{"compound": "AlTa3P6O24", "space_group": "R3", "method": "r²SCAN", "maximum e33 over all directions [C/m²]": 0.10, "piezoelectric coefficient d33 maximized over crystal orientation [pC/N]": 1.8, "maximum piezoelectric strain constant in shear [pC/N]": 2.1, "absolute value of the hydrostatic piezoelectric modulus dh [pC/N]": 1.2, "highest longitudinal piezoelectric coefficient g [mV m/N]": 23.5, "highest thickness coupling coefficient k_t² [%]": 0.2}
{"compound": "rhombohedral alite (Ca3SiO5)", "method": "r²SCAN", "remark": "signs depend on the cell's orientation", "ionic contribution to the Pockels coefficient r13 [pm/V]": 0.70, "ionic contribution to the Pockels coefficient r51 [pm/V]": -0.44, "ionic contribution to the Pockels coefficient r33 [pm/V]": 0.31, "ionic contribution to the Pockels coefficient r22 [pm/V]": 0.16}
{"compound": "Sn2GeSi", "space_group": "I-42d", "method": "r²SCAN", "F_vib(50 K) [meV atom⁻¹]": 33, "F_vib(100 K) [meV atom⁻¹]": 29, "F_vib(200 K) [meV atom⁻¹]": 9, "F_vib(298 K) [meV atom⁻¹]": -21, "F_vib(600 K) [meV atom⁻¹]": -156, "F_vib(1000 K) [meV atom⁻¹]": -394}
{"compound": "In2Mg3Se6", "space_group": "R3", "system": "n-type carriers", "method": "r²SCAN+SOC", "absolute Seebeck coefficient S(T = 600 K) at doping level N = 1e+18 cm⁻³ [μV/K]": -385, "absolute Seebeck coefficient S(T = 600 K) at doping level N = 1e+19 cm⁻³ [μV/K]": -198, "absolute Seebeck coefficient S(T = 600 K) at doping level N = 1e+20 cm⁻³ [μV/K]": -66}